hybrid DFT (HSE06) gives an O vacancy with added H near the interface of SiO2 on the polar faces of 4H-SiC (0.9 Å into the amorphous SiO2 from interface 1, the Si face, (0001), of 4H-SiC against SiO2) (remark: one site in one model; the passivant doesn't stay bonded at the defect; this method missed its lab check) an isotropic C-13 hyperfine coupling of the atom with the most spin (charge state 0) of 93.1 MHz.